Calculated properties

HSE06 on r2SCAN geometries run on low-density amorphous InGaZnO₄ (4.75 g/cm³), Ga atom (bonded to 4 O at 1.81 to 1.94 Å) (the lower in coupling of 2 such), defect-free, melt-quenched sample 1 (remark: such values missed their lab check; a learned potential made the glass; the sign means little, as η is near 1) finished: ⁷¹Ga C_Q = -22.5 MHz
LAK on r2SCAN geometries run on Ga₂O₃ in the amorphous phase, Ga atom (bonded to 5 O at 1.90 to 2.11 Å), defect-free, melt-quenched sample 4 (remark: such values missed their lab check; a learned potential made the glass; the sign means little, as η is near 1) finished: ⁷¹Ga C_Q = -19.5 MHz